Simulation summary

amorphous B1O0.91N0.39 on GaN
functional: r2SCAN
remark: a learned potential made the glass
mass density of the insulator: 1.680 g cm⁻³
optical dielectric constant of the insulator: 2.305

a-Zr0.8La0.2O1.9/GaN insulator-semiconductor interface
functional: r2SCAN
remark: a learned potential made the glass
mass density of the insulator: 5.464 g cm⁻³
optical dielectric constant of the insulator: 4.407